MoO2I2 + Si → MoO2I + SiI reaction with all species adsorbed on Mo(110) | rev-vdW-DF2 (remark: this method puts whole depositions too far uphill; a bond is so stretched that an adsorbate may be little more than its pieces) | reaction energy (each species adsorbed separately) 0.94 eV
CH2CHCHCH2O(ads) → CH2CHCCH2O(ads) + H(ads) on the Ru(10-11) surface | RPBE//rev-vdW-DF2 (remark: not checked against measurements) | reaction energy (each species adsorbed separately) -0.41 eV